Q: What does HSE06 on r²SCAN geometries give for an O atom (bonded to 1 In, 1 Ga and 1 Zn; 3.04 Å from the defect) at an O vacancy (charge +2; the missing O was bonded to 2 In and 1 Ga; nearest metals In at 2.3 Å, In at 2.5 Å, Ga at 3.0 Å, In at 3.2 Å and Ga at 3.4 Å) in non-crystalline InGaZnO4 (remark: such values missed their lab check; a learned potential made the glass)?
A: The quadrupole coupling C_Q of ¹⁷O is 5.24 MHz.

Task: estimate the LAK on r²SCAN geometries result for an O atom (bonded to 2 In and 1 Zn at 1.96 to 2.07 Å) in amorphous indium gallium zinc oxide with an atomic ratio of In:Ga:Zn = 3:2:1 (quenched, defect-free, sample ID 2) (remark: such values missed their lab check; a learned potential made the glass).
Answer: quadrupole coupling C_Q of ¹⁷O 4.66 MHz

Q: What does LAK on r²SCAN geometries give for an O atom (bonded to 3 In; 3.83 Å from the defect) at interstitial H (charge -1; as H on metal; nearest metals In at 1.8 Å, In at 2.0 Å, Ga at 2.4 Å, In at 2.9 Å and In at 3.5 Å) in In-Ga-O in the amorphous phase (In:Ga at. ratio 3:1) (remark: such values missed their lab check; a learned potential made the glass; usually not the lowest form at this charge; includes a lasting rearrangement of the glass)?
A: The quadrupole coupling C_Q of ¹⁷O is 5.75 MHz.

Q: What does r2SCAN give for an O atom (bonded to 2 In, 1 Ga and 1 Zn; 2.77 Å from the defect) at interstitial H (charge -1; as H on metal; nearest metals In at 1.8 Å, In at 2.0 Å, Ga at 2.8 Å, In at 3.1 Å and Zn at 3.2 Å) in amorphous In-Ga-Zn oxide (In:Ga:Zn = 2:2:1) (remark: such values missed their lab check; a learned potential made the glass; usually not the lowest form at this charge)?
A: The quadrupole coupling C_Q of ¹⁷O is 3.23 MHz and the field-gradient asymmetry η is 0.86.

Task: estimate the HSE06 on r²SCAN geometries result for an O atom (bonded to 1 Ga and 2 Zn; 2.84 Å from the defect) at interstitial H (charge -1; as H on metal; nearest metals Ga at 1.6 Å, Zn at 2.0 Å, Zn at 2.8 Å, Zn at 2.9 Å and Zn at 3.1 Å) in Ga-Zn-O in the amorphous phase (Ga:Zn at. ratio 1:5) (remark: such values missed their lab check; a learned potential made the glass; usually not the lowest form at this charge; includes a lasting rearrangement of the glass).
Answer: quadrupole coupling C_Q of ¹⁷O 3.40 MHz

Task: estimate the LAK on r²SCAN geometries result for an O atom (bonded to 3 In; 3.61 Å from the defect) at an O vacancy (charge +2; the missing O was bonded to 4 In; nearest metals In at 2.3 Å, In at 2.3 Å, In at 2.3 Å, In at 2.5 Å and In at 3.3 Å) in In-Zn-O in the amorphous phase (In:Zn at. ratio 1:1) (remark: such values missed their lab check; a learned potential made the glass; the structure isn't a minimum in HSE06; includes a lasting rearrangement of the glass).
Answer: quadrupole coupling C_Q of ¹⁷O 3.81 MHz

Task: estimate the r2SCAN result for an O atom (bonded to 2 In and 2 Zn at 1.91 to 2.24 Å) in amorphous indium gallium zinc oxide with an atomic ratio of In:Ga:Zn = 2:1:2 (quenched, defect-free, sample ID 2) (remark: such values missed their lab check; a learned potential made the glass).
Answer: quadrupole coupling C_Q of ¹⁷O -2.72 MHz and field-gradient asymmetry η 0.55

Task: estimate the r2SCAN result for an O atom (bonded to 3 In and 1 Zn; to 2 In and 1 Zn without the defect; 3.54 Å from the defect) at an O vacancy (charge +2; the missing O was bonded to 4 In; nearest metals In at 2.3 Å, In at 2.5 Å, In at 2.6 Å, In at 2.7 Å and Zn at 3.2 Å) in In-Zn-O in the amorphous phase (In:Zn at. ratio 5:1) (remark: such values missed their lab check; a learned potential made the glass).
Answer: quadrupole coupling C_Q of ¹⁷O 3.93 MHz and field-gradient asymmetry η 0.78

Task: estimate the HSE06 on r²SCAN geometries result for an O atom (bonded to 3 In and 1 Zn; 2.75 Å from the defect) at an O vacancy holding two H (charge 0; as two H on metals; the missing O was bonded to 3 In and 1 Zn; nearest metals In at 2.0 Å, In at 2.5 Å, Zn at 2.5 Å, In at 2.7 Å and In at 2.8 Å) in amorphous indium gallium zinc oxide with an atomic ratio of In:Ga:Zn = 5:1:3 (remark: such values missed their lab check; a learned potential made the glass; includes a lasting rearrangement of the glass).
Answer: quadrupole coupling C_Q of ¹⁷O 3.18 MHz

Task: estimate the LAK on r²SCAN geometries result for an O atom (bonded to 2 In and 2 Zn; 3.02 Å from the defect) at an O vacancy (charge +2; the missing O was bonded to 3 In and 1 Zn; nearest metals In at 2.4 Å, In at 2.5 Å, Zn at 2.7 Å, In at 2.9 Å and Zn at 3.1 Å) in amorphous In-Ga-Zn oxide (In:Ga:Zn = 5:1:6) (remark: such values missed their lab check; a learned potential made the glass).
Answer: quadrupole coupling C_Q of ¹⁷O -2.67 MHz

Q: What does LAK on r²SCAN geometries give for an O atom (bonded to 4 In; 3.06 Å from the defect) at an O vacancy (charge 0; the missing O was bonded to 1 In and 2 Ga; nearest metals Ga at 1.6 Å, In at 1.6 Å, Ga at 2.7 Å, Ga at 3.0 Å and In at 3.2 Å) in amorphous In-Ga oxide (In:Ga = 1:1) (remark: such values missed their lab check; a learned potential made the glass)?
A: The quadrupole coupling C_Q of ¹⁷O is 1.37 MHz.

Q: What does r²SCAN with semicore states give for an O atom (bonded to 1 In and 2 Ga at 1.91 to 2.14 Å) in amorphous indium gallium zinc oxide with an atomic ratio of In:Ga:Zn = 4:2:3 (quenched, defect-free, sample ID 5) (remark: such values missed their lab check; a learned potential made the glass)?
A: The quadrupole coupling C_Q of ¹⁷O is 3.81 MHz.